Within r2SCAN, monoclinic AuGeAs (space group #5) is found to have a mean onsite force constant of the gold atoms of 163 N/m, a mean onsite force constant of the germanium atoms of 177 N/m and a mean onsite force constant of the arsenic atoms of 184 N/m.
Ba3Mg2Sb4 (space group C2/m) was studied in r²SCAN+rVV10, where its mean onsite force constant of the barium atoms equals 54 N/m, its mean onsite force constant of the magnesium atoms equals 66 N/m and its mean onsite force constant of the antimony atoms equals 78 N/m.
Within r2SCAN, orthorhombic AsPO5 (space group #19) is found to have a mean onsite force constant of the arsenic atoms of 591 N/m, a mean onsite force constant of the phosphorus atoms of 971 N/m and a mean onsite force constant of the oxygen atoms of 364 N/m.
triclinic CoCrV4O12 (space group #1) was studied in r²SCAN+U, where its mean onsite force constant of the cobalt atoms equals 149 N/m, its mean onsite force constant of the chromium atoms equals 294 N/m, its mean onsite force constant of the vanadium atoms equals 676 N/m and its mean onsite force constant of the oxygen atoms equals 241 N/m.
Within r²SCAN+U, MnGaIrO6 (space group C2/c) is found to have a mean onsite force constant of the manganese atoms of 226 N/m, a mean onsite force constant of the gallium atoms of 253 N/m, a mean onsite force constant of the iridium atoms of 732 N/m and a mean onsite force constant of the oxygen atoms of 227 N/m.
rhombohedral Mg3In2Se6 (space group #146) was studied in r²SCAN+rVV10, where its mean onsite force constant of the magnesium atoms equals 101 N/m, its mean onsite force constant of the indium atoms equals 140 N/m and its mean onsite force constant of the selenium atoms equals 114 N/m.
Within r2SCAN, KBPO4F (space group Cc) is found to have a mean onsite force constant of the potassium atoms of 37 N/m, a mean onsite force constant of the boron atoms of 527 N/m, a mean onsite force constant of the phosphorus atoms of 1060 N/m, a mean onsite force constant of the oxygen atoms of 418 N/m and a mean onsite force constant of the fluorine atoms of 206 N/m.
Within r²SCAN+rVV10, rhombohedral ordered MgSe0.75S0.25 (space group #160) is found to have a mean onsite force constant of the magnesium atoms of 104 N/m, a mean onsite force constant of the selenium atoms of 116 N/m and a mean onsite force constant of the sulfur atoms of 113 N/m.
Within r²SCAN+U, orthorhombic VP2O7 (space group #43) is found to have a mean onsite force constant of the vanadium atoms of 548 N/m, a mean onsite force constant of the phosphorus atoms of 1053 N/m and a mean onsite force constant of the oxygen atoms of 397 N/m.
cubic MgF2 (space group #205) was studied in r2SCAN, where its mean onsite force constant of the magnesium atoms equals 174 N/m and its mean onsite force constant of the fluorine atoms equals 128 N/m.
trigonal Na3MoCl6 (space group #163) was studied in r²SCAN+U+rVV10, where its mean onsite force constant of the sodium atoms equals 37 N/m, its mean onsite force constant of the molybdenum atoms equals 251 N/m and its mean onsite force constant of the chlorine atoms equals 72 N/m.
Within r2SCAN, Ge (space group P43212) is found to have a mean onsite force constant of the germanium atoms of 156 N/m.
Within r2SCAN, C14 ZrAl2 (space group #194) is found to have a mean onsite force constant of the zirconium atoms of 156 N/m and a mean onsite force constant of the aluminum atoms of 137 N/m.
Within r2SCAN, Na4OI2 (space group I4/mmm) is found to have a mean onsite force constant of the sodium atoms of 42 N/m, a mean onsite force constant of the oxygen atoms of 98 N/m and a mean onsite force constant of the iodine atoms of 32 N/m.
orthorhombic TaCo2B4 (space group #71) was studied in r2SCAN, where its mean onsite force constant of the tantalum atoms equals 412 N/m, its mean onsite force constant of the cobalt atoms equals 226 N/m and its mean onsite force constant of the boron atoms equals 252 N/m.
monoclinic LiSbS2 (space group #15) was studied in r2SCAN, where its mean onsite force constant of the lithium atoms equals 13 N/m, its mean onsite force constant of the antimony atoms equals 136 N/m and its mean onsite force constant of the sulfur atoms equals 84 N/m.
Within r2SCAN, orthorhombic SrMg2MoN4 (space group #31) is found to have a mean onsite force constant of the strontium atoms of 131 N/m, a mean onsite force constant of the magnesium atoms of 150 N/m, a mean onsite force constant of the molybdenum atoms of 723 N/m and a mean onsite force constant of the nitrogen atoms of 250 N/m.
Within r2SCAN, tetragonal MgInGaS4 (space group #82) is found to have a mean onsite force constant of the magnesium atoms of 109 N/m, a mean onsite force constant of the indium atoms of 167 N/m, a mean onsite force constant of the gallium atoms of 182 N/m and a mean onsite force constant of the sulfur atoms of 138 N/m.
orthorhombic BaNb8O14 (space group #55) was studied in r2SCAN, where its mean onsite force constant of the barium atoms equals 98 N/m, its mean onsite force constant of the niobium atoms equals 384 N/m and its mean onsite force constant of the oxygen atoms equals 192 N/m.
Within r2SCAN, triclinic Na2Zn(SeO4)2·2H2O (space group #2) is found to have a mean onsite force constant of the sodium atoms of 41 N/m, a mean onsite force constant of the zinc atoms of 143 N/m, a mean onsite force constant of the hydrogen atoms of 249 N/m, a mean onsite force constant of the selenium atoms of 946 N/m and a mean onsite force constant of the oxygen atoms of 320 N/m.
Within r2SCAN, orthorhombic Fe5B2 (space group #65) is found to have a mean onsite force constant of the iron atoms of 207 N/m and a mean onsite force constant of the boron atoms of 240 N/m.
Rb2WCl6 (space group C2/m) was studied in r²SCAN+U+rVV10, where its mean onsite force constant of the rubidium atoms equals 22 N/m, its mean onsite force constant of the tungsten atoms equals 312 N/m and its mean onsite force constant of the chlorine atoms equals 78 N/m.
sulphotsumoite (Bi3Te2S) was studied in r²SCAN+rVV10, where its mean onsite force constant of the bismuth atoms equals 78 N/m, its mean onsite force constant of the tellurium atoms equals 69 N/m and its mean onsite force constant of the sulfur atoms equals 58 N/m.
monoclinic Cu2CdIn2Se5 (space group #8) was studied in r²SCAN+rVV10, where its mean onsite force constant of the copper atoms equals 62 N/m, its mean onsite force constant of the cadmium atoms equals 90 N/m, its mean onsite force constant of the indium atoms equals 134 N/m and its mean onsite force constant of the selenium atoms equals 128 N/m.